DFT results

DFT (LDA) predicts that BiSbIn₆S₁₂ [Pm, No. 6] (remark: doubtful: it includes the strain energy of another functional's geometry) has a mixing energy relative to BiIn₃S₆ and SbIn₃S₆ in the P21/m structure of -0.453 meV atom⁻¹.